r²SCAN+rVV10 run on Co₂Lu₂Y₂Mg₃ [C2/m], 75% unlike-species pairs, C2/m ordering (remark: doubtful: it includes the strain energy of another functional's geometry) finished: enthalpy of formation = -0.08 eV per atom
PBEsol+D3 run on TeAsCl [P3m1] finished: enthalpy of formation = -0.50 eV per atom